First-principles data

Formula  Space group  Case  Method  Remark  Result
the gas-phase dissociative ionization e⁻ + GeMe3(dmae) → GeMe2(dmae)⁺ + CH3 + 2 e⁻  -  dmae: 2-dimethylaminoethoxo  r2SCAN-D4//ωB97X-D3(BJ)  not checked against measurements  0 K thermochemical threshold energy 7.59 eV
La-doped, O-deficient tetragonal ZrO2 (P42/nmc) with La on 12.5% of cation sites and compensating vacancies on 3.12% of O sites  -  epitaxially strained to the (111) plane of the polar phase at -2% biaxial strain, in its own lowest-energy orientation, single Zr28La4O62 SQS  r2SCAN+rVV10  the tetragonal cell is distorted, and is tetragonal only on average  Z*(La), mean 4.25 e; Z*(Zr), mean 5.39 e; Z*(O), mean -2.71 e
amorphous Ga-Zn-O with Ga:Zn = 1:2  -  O atom (bonded to 4 Zn; 3.99 Å from the defect) at interstitial H (charge +1; as a hydroxyl; nearest metals Zn at 2.5 Å, Zn at 2.5 Å, Zn at 2.5 Å, Zn at 2.9 Å and Ga at 2.9 Å)  DFT-r2SCAN  not checked against measurements; a learned potential made the glass; without the cell's charged background, about 0.2 eV higher per unit of positive charge; with the core hole its sign may differ  initial-state O 1s binding energy relative to the average for oxygen in the defect-free film -0.19 eV; initial-state contribution to the O 1s binding energy shift, referenced to the same atom with no defect present 0.25 eV
chlorine on Al sites in the NiAl(110) / Ta-terminated WC-type TaN(0001) coincidence interface  -  solute occupying the most compressed Al site, one per 1.51 nm², surface cells matched 13:20, rotated by 16.1°, TaN strained 1.5% and -0.6%  DFT-r2SCAN  not checked against measurements; an idealized interface, with no sites tried inside the TaN  energy change on moving the solute from a substitutional site in bulk NiAl to the segregation site -1.26 eV
the reaction CCCC* → CCC* + C* on Si-terminated TaSi2(10-12)  -  -  optB88-vdW//rev-vdW-DF2  the same calculation in rev-vdW-DF2 missed its lab check; the surface itself rearranges  forward activation barrier from the adsorbed reactant 1.61 eV
Ir(CH2CHCH2)2* fragmentation step giving Ir(CH2CHCH2)* + CH2CHCH2* on an IrAl(110) slab with an Al/Ir mixed termination  -  -  harmonic transition-state theory on optB88-vdW//rev-vdW-DF2  the same calculation in rev-vdW-DF2 missed its lab check on barriers; a bond is so stretched that an adsorbate may be little more than its pieces; no saddle, and the path may rise further  log₁₀ of the forward rate constant k_f (s⁻¹) at 200 °C 8.9; log₁₀ of the forward rate constant k_f (s⁻¹) at 300 °C 9.6; log₁₀ of the forward rate constant k_f (s⁻¹) at 400 °C 10.0
InGaZnO4 in a low-density amorphous state at 5.53 g/cm³  -  In atom (bonded to 6 O at 2.15 to 2.45 Å), defect-free, melt-quenched sample 6  r2SCAN with semicore states  such values missed their lab check, which had only other elements; a learned potential made the glass  quadrupole coupling constant C_Q of ¹¹⁵In 247 MHz
the gas-phase dissociation CoCp(OH2) → Co(OH2) + Cp  -  -  PBE0-D3(BJ)//ωB97X-D3(BJ)  not checked against measurements  0 K bond dissociation energy 3.17 eV
amorphous Ga2O3  -  O atom (bonded to 3 Ga; 3.90 Å from the defect) at an O vacancy (charge +2; the missing O was bonded to 3 Ga; nearest metals Ga at 2.1 Å, Ga at 2.1 Å, Ga at 2.3 Å, Ga at 2.7 Å and Ga at 3.1 Å)  DFT-r2SCAN  such values missed their lab check; a learned potential made the glass  C_Q(¹⁷O) 5.51 MHz; asymmetry parameter η of the electric field gradient tensor 0.30
zircon-type hafnium orthosilicate  -  Si_Hf center, charge +2, spin 1, about C1 symmetry, nucleus: O with 1 Si at 1.64 Å and 2 Hf at 2.15 to 2.23 Å, 4.46 Å from the atom with the most spin  r2SCAN on HSE06 geometries  a lower, rearranged state exists; in a test radical the isotropic part was over 25% off the all-electron value  a_iso(¹⁷O) -10.9 MHz; axial component of the ¹⁷O hyperfine tensor, (A∥ − A_iso)/2 -10.1 MHz
clean AlAs(110)  -  band of the antisymmetric deformation of CH3 bonded to C (6 modes per cell) at the reacting site after the step AsH2C(CH3)3(g) → AsHC(CH3)3* + H* (at two bonded surface atoms (bare Al and bare As)), computational cell 1.4 nm² in area  r2SCAN+rVV10  the product may have lower forms  intensity-weighted harmonic frequency ΣI_iω_i/ΣI_i 1479 1/cm; harmonic wavenumber with deuterium substituted for hydrogen 1062 1/cm
aqueous Ge-O scission with HF as the etching species (Ge(OH)3-OSi(OH)3 cluster for SiGe oxide)  -  explicit solvation by 3 further H2O, 1 mol dm⁻³ etchant, by an associative mechanism  ωB97M-V/SMD//B3LYP-D4  this method missed its lab check  Gibbs free energy of association of the separated reactants into the reactant complex at 25 °C 13.8 kJ mol⁻¹; Gibbs free energy of the first transition state (Ge-F bond formation) relative to the separated reactants at 25 °C 30.1 kJ mol⁻¹; G_rel of the 1st intermediate (adduct, T = 25 °C, referenced to separated reactants) 11.9 kJ mol⁻¹; ΔG‡(TS2, H transfer) measured from the separated reactants at 25 °C 15.4 kJ mol⁻¹; ΔG of the second intermediate vs. separated reactants (adduct, 25 °C) 13.9 kJ mol⁻¹; free energy of the third transition state (Ge-O bond breaking) with respect to the isolated reactants at 25 °C 20.9 kJ mol⁻¹
perovskite SrHfO3 with 1 Mg for Hf and 1 O vacancy in 8 formula units  -  lowest arrangement found, stress-free, space group P1, pseudocubic axes a ≤ b ≤ c  DFT-PBEsol  not checked against measurements  length of lattice vector a 4.061 angstrom; b-axis lattice constant 4.061 angstrom; unit cell parameter c 4.067 angstrom; V/f.u. 67.08 Å³; mean interoctahedral B–X–B bond angle 157.1 °; maximum lattice angle deviation from 90° 0.3 °
the gas-phase dissociative ionization e⁻ + CH2SiH3 → SiH2CH2 + H⁺ + 2 e⁻  -  parent molecule: silylmethyl radical  ωB97M-V//ωB97X-D3(BJ)  not checked against measurements  0 K thermochemical threshold energy 15.83 eV
Al(CH3)3(ads) → Al(CH3)2(ads) + CH3(ads) on F-covered Mo(110), initial F coverage 10.7 atoms nm⁻²  -  slab area 1.12 × 10⁻¹⁴ cm² per cell  optB88-vdW//rev-vdW-DF2  the same calculation in rev-vdW-DF2 missed its lab check on clean surfaces' barriers; the layer rearranges into a higher form than its reference, and a lower one may exist; the layer has a lower arrangement that the search missed; the saddle has no imaginary mode on a rigid slab  forward activation barrier from the adsorbed reactant 0.24 eV
HfNiP  Pnma  r2SCAN structure, axes b < a < c  PBEsol + Boltzmann transport with a constant mean free path  the same calculation in r2SCAN missed its lab check  apparent carrier density 1/(e·abs(⟨R_H⟩)) at 295 K 5.08 ×10²² cm⁻³; Hall mobility per nm of mean free path at 295 K 0.598 cm²/(V s)